At the transition-state theory on ωB97M-V//r²SCAN+rVV10 level, trichloro(cyclopentadienyl)hafnium adsorbed on a full inhibitor layer of (dimethylamino)trimethylsilane (bound by SiMe3(NMe2) + H* → SiC3H9* + C2H7N; 2.5 per nm²) on amorphous HfO2 with 6.7 OH per nm² (1.19 nm² cell) (remark: not checked against measurements; one patch of a glass that a learned potential made; with estimated vibrations) shows a Arrhenius activation energy of molecular desorption (250 °C) of 0.76 eV, a log10 of the rate constant of molecular desorption in s⁻¹ (150 °C) of 8.6, a log10 of the rate constant of molecular desorption in s⁻¹ (250 °C) of 10.4 and a log10 of the rate constant of molecular desorption in s⁻¹ (350 °C) of 11.6.